Computed values

According to ωB97M-V/SMD//B3LYP-D4, the first transition state in the aqueous cleavage of the Ga-As bond of Ga(OH)2(H2O)-AsH2 (a cluster model of GaAs) by acetic acid (3 further explicit waters, etchant at 1 mol/L, a path on which the metal first binds the new group; at this point: Ga-O forms and H transfer) has a Wiberg bond index of the Ga–As bond to the leaving group of 0.96, an IAO-derived charge of the gallium center of 1.02 e, an IAO-derived partial atomic charge on the As being displaced of -0.14 e and a Wiberg bond order (WBO) of the forming gallium–oxygen bond of 0.26.